DFT results

orthorhombic AgGaSeTe (space group I212121)
functional: r²SCAN+rVV10
V/N: 27.2 Å³/atom